DFT results

r²SCAN+rVV10 predicts that V(110) [Im-3m] on TaSb2(001) [C2/m] has a work per unit area to separate the interface into two free surfaces of 4.03 J m-2, a smallest cross-interface atomic separation of 2.48 angstrom and a Φ(V) − Φ(TaSb2) of 1.22 eV. r²SCAN+rVV10 with HSE06 band edges gives a MoSeS/ZrSe2 van der Waals heterostructure a CBM of MoSeS relative to ZrSe2 of 0.544 eV. r²SCAN+rVV10 gives Al2O3(0001) [R-3c] on Nb(111) [Im-3m] (remark: this method missed its lab check) an out-of-plane electronic dielectric constant of the film of 3.09. DFT (r2SCAN) gives a largely disordered Sc3Tl/a-Al2O3 stack, interfacial oxygen 7 nm⁻² (remark: a learned potential made the glass) a work function Φ of the detached electrode of 3.258 eV. DFT (r2SCAN) gives a crystalline W3AlC4/a-HfO2 stack, interfacial oxygen 4.5 nm⁻² (remark: a learned potential made the glass) a work function Φ of the detached electrode of 5.238 eV. r²SCAN+rVV10 with HSE06 band edges predicts that Im-3m Ta(110) on Cm InGa3N4(010) [wurtzite (11-20)] (remark: this method failed a lab check: a barrier's change between two metals on one substrate) has a φBn of 0.27 eV and a φBp of 1.92 eV. r²SCAN+rVV10 gives YOF(0001) [R-3m] on SrGeTeO6(0001) [P312] a work per unit area to separate the interface into two free surfaces of 0.34 J m-2, a smallest cross-interface atomic separation of 2.57 angstrom and an interfacial dipole energy of 0.25 eV. r²SCAN+rVV10 with HSE06 band edges predicts that SrY2O4(001) [Pnma] on top of Rb2TeCl6(100) [Fm-3m] has a VBM of SrY2O4 relative to Rb2TeCl6 of 0.71 eV and a CBM of SrY2O4 relative to Rb2TeCl6 of 2.93 eV. r²SCAN+rVV10 gives WB(001) [I4_1/amd] on MgPd(100) [Pm-3m] a work per unit area to separate the interface into two free surfaces of 3.83 J m-2, a smallest cross-interface atomic separation of 2.29 angstrom and a Φ(WB) − Φ(MgPd) of 0.07 eV. r²SCAN+rVV10 gives Pb(001)/TiSi(001) (FeB type) a reversible work per unit area to separate the interface into two free surfaces of 1.28 J m-2, a W_adh (upper limit 2 × metal surface energy) of 0.93 J m-2, an angle of contact of 0 ° and an interfacial separation of 2.09 angstrom. r²SCAN+rVV10 with HSE06 band edges predicts that Ba2ZnN2(101) [I4/mmm] on top of Fe3Al2Si3(001) [P-1] has a VBM of Ba2ZnN2 relative to Fe3Al2Si3 of -1.20 eV and a CBM of Ba2ZnN2 relative to Fe3Al2Si3 of -1.02 eV. DFT (r2SCAN) gives B_Al, B_Ga or B_In at the In0.5Al0.5P/In0.5Ga0.5P(001) interface (1.55·10¹⁴ at./cm²) a relative energy (In site in bulk-like In0.5Ga0.5P vs. main interface site) of 0.06 eV, a relative energy (Ga site in bulk-like In0.5Ga0.5P vs. main interface site) of 0.01 eV, an energy on the Ga site in the eighth atomic layer of In0.5Ga0.5P relative to the main interface site of 0.01 eV, an impurity energy on the In sublattice in the fourth atomic plane of In0.5Ga0.5P, referenced to the principal interfacial site of 0.07 eV, an impurity energy on the Ga sublattice in the fourth atomic plane of In0.5Ga0.5P, referenced to the principal interfacial site of 0.00 eV and an energy for Ga-site substitution in the second In0.5Ga0.5P atomic layer with respect to the main interfacial site of 0.02 eV. r²SCAN+rVV10 gives GaSe on SnS2 an E_bind of 12.15 meV/Å^2, an interlayer spacing of 3.519 angstrom and an interface dipole potential step of -0.04 eV. r²SCAN+rVV10 predicts that Gd2BiO2(001) [I4/mmm] on W2B(001) [I4/mcm] has a work per unit area to separate the interface into two free surfaces of 3.73 J m-2, a smallest cross-interface atomic separation of 2.90 angstrom and a Φ(Gd2BiO2) − Φ(W2B) of -0.10 eV. DFT (r2SCAN) gives a crystalline AgCd/a-HfSiO4 stack (remark: a learned potential made the glass; this method failed its lab check) an effective metal work function of 4.290 eV. HSE06 + SOC predicts that Zn0.9375Mg0.0625Se/GaAs0.9375Sb0.0625 on GaAs0.9375Sb0.0625(110) has a VBM of Zn0.9375Mg0.0625Se relative to GaAs0.9375Sb0.0625 of -1.118 eV, a computed Eg(Zn0.9375Mg0.0625Se) of 2.342 eV and a computed Eg(GaAs0.9375Sb0.0625) of 1.107 eV. r²SCAN+rVV10 with HSE06 band edges predicts that a MoTe2(001) [P2_1/m]/HfO2(111) [Fm-3m] stack (remark: this method failed a lab check: a barrier's change between two metals on one substrate) has a φBn of 2.77 eV and a φBp of 2.66 eV. r²SCAN+rVV10 predicts that V2C(110) [Pbcn] on TiB2(10-11) [P6/mmm] has a work per unit area to separate the interface into two free surfaces of 4.90 J m-2, a smallest cross-interface atomic separation of 2.08 angstrom and a Φ(V2C) − Φ(TiB2) of -0.79 eV. r²SCAN+rVV10 predicts that Fm-3m ScB12(110) on I-43d Th3Sb4(110) (remark: this method failed a lab check: work of separation) has a work per unit area to separate the interface into two free surfaces of 2.48 J m-2. r²SCAN+rVV10 predicts that P42/mnm TiO2(100) on I4/mmm Ca4P2O(001) has a work per unit area to separate the interface into two free surfaces of 0.98 J m-2, a smallest cross-interface atomic separation of 2.23 angstrom and an interfacial dipole energy of 1.63 eV. r²SCAN+rVV10 predicts that Cmc21 Ca3Ti2O7(100) on Cm InGa3N4(010) [wurtzite (11-20)] has a work per unit area to separate the interface into two free surfaces of 2.27 J m-2, a smallest cross-interface atomic separation of 2.02 angstrom and an interfacial dipole energy of -3.19 eV. r²SCAN+rVV10 gives Ti3InN(110) [Pm-3m] on RuAl2(001) [Fddd] a smallest cross-interface atomic separation of 2.36 angstrom and an interfacial dipole energy of -1.05 eV. HSE06 + SOC predicts that Si0.125Ge0.875/In0.5Al0.5P on ZnSe(110) has a VBM of Si0.125Ge0.875 relative to In0.5Al0.5P of 1.252 eV, a computed Eg(Si0.125Ge0.875) of 0.777 eV and a computed Eg(In0.5Al0.5P) of 2.160 eV. r²SCAN+rVV10 predicts that Pt(001) on CaWO4(001) (scheelite structure) has an interfacial separation of 1.89 angstrom. r²SCAN+rVV10 gives epitaxial HfO2 on Si(100), with 2 added O atoms (remark: an idealized interface; not checked against measurements) an inverse interfacial capacitance density at fixed ionic positions of 6.4 m²/F and an EOT adder in the frozen-ion approximation of 2.2 angstrom. HSE06 + SOC gives the interface of Al0.625Ga0.375As0.875Sb0.125 with GaAs, coherently strained to (001)-oriented GaAs a CBM of GaAs relative to Al0.625Ga0.375As0.875Sb0.125 of -0.255 eV, a VBM of Al0.625Ga0.375As0.875Sb0.125 relative to GaAs of -0.054 eV, a computed Eg(Al0.625Ga0.375As0.875Sb0.125) of 1.613 eV and a computed Eg(GaAs) of 1.304 eV. DFT (r2SCAN) predicts that a CuFe/a-Al2O3 stack (remark: a learned potential made the glass; this method failed a lab check: effective work function on HfO₂) has an effective metal work function of 4.047 eV. r²SCAN+rVV10 gives CaSe(100) [Fm-3m] on CdGeAs2(100) [I-42d] a work per unit area to separate the interface into two free surfaces of 0.62 J m-2, a smallest cross-interface atomic separation of 2.66 angstrom and an interfacial dipole energy of -0.76 eV. hybrid DFT (HSE06) gives CuBr(110) [F-43m] on top of AlInAs2(100) [P-4m2] [zincblende (110)] (remark: not checked against measurements) a VBM of CuBr relative to AlInAs2 of -0.55 eV and a CBM of CuBr relative to AlInAs2 of 0.21 eV. r²SCAN+rVV10 with HSE06 band edges gives CdS(110) [F-43m] on top of InP(110) [F-43m] a VBM of CdS relative to InP of -0.87 eV and a CBM of CdS relative to InP of -0.14 eV. As measured, the interface of CdS with InP has a conduction band offset of 0.56 eV (InP's edge is the higher). As measured, the interface of InP with CdS has a valence band offset of 0.77 eV (InP's edge is the higher, (110) face, crystalline CdS on InP(110), photoemission). DFT (r2SCAN) gives a crystalline Ag/a-HfO2 stack, interfacial oxygen 4.5 nm⁻² (remark: a learned potential made the glass; this method failed its lab check) an effective metal work function of 6.212 eV. DFT (r2SCAN) gives a Fe/a-ZrO2 stack (remark: a learned potential made the glass; this method failed a lab check: effective work function on HfO₂) an effective metal work function of 4.284 eV.